Simulation summary

DFT (r2SCAN) gives the (112) surface of PrGa2Al2 in I4/mmm a surface formation energy of 0.76 J/m^2. DFT (r2SCAN) gives a (001) slab of strontium palladium arsenide Sr2Pd3As3 in No. 63 a surface formation energy of 0.01 J/m^2.